NbGaSi (Cmcm)
functional: r²SCAN+D4
formation energy from the elements: -0.51 eV/atom

Cu₂In₃Sn (R3m)
functional: r2SCAN
formation energy from the elements: -0.05 eV/atom

Ni₃InGa₂ (P4/mmm)
functional: PBEsol
formation energy from the elements: -0.33 eV/atom

Sc7Zn3B10 (Amm2)
functional: r2SCAN
formation energy from the elements: -0.73 eV/atom

Sc4Hf3Ge2N10 (P-3m1)
functional: r2SCAN
formation energy from the elements: -1.60 eV/atom

Tb₄Ga₂O₉ (P2₁/c)
functional: r2SCAN
formation energy from the elements: -3.29 eV/atom

Gd₂Po₄O₁₁ (C2/c)
functional: r2SCAN
formation energy from the elements: -1.86 eV/atom

Sc6SiN4 (I4/mmm)
functional: PBEsol
formation energy from the elements: -1.63 eV/atom

AlTe (P3̄m1)
functional: r²SCAN+rVV10
formation energy from the elements: -0.43 eV/atom

Re2Os4Ir (P63/mmc)
functional: r2SCAN
formation energy from the elements: -0.10 eV/atom

α-RuP₄
functional: r2SCAN
formation energy from the elements: -0.51 eV/atom

K₃LiGeO₄ (P2₁/c)
functional: r2SCAN
formation energy from the elements: -1.92 eV/atom

Ni₂Be₃B (R3̄m)
functional: r2SCAN
formation energy from the elements: -0.29 eV/atom

LiCaTiTaO₆ (P4₂/n)
functional: r2SCAN
formation energy from the elements: -3.18 eV/atom

Co₂Si₃Se₃ (R3̄)
functional: r²SCAN+rVV10
formation energy from the elements: -0.36 eV/atom

LaSn₆Ru₃IrTe₆ (R3̄)
functional: PBEsol
formation energy from the elements: -0.47 eV/atom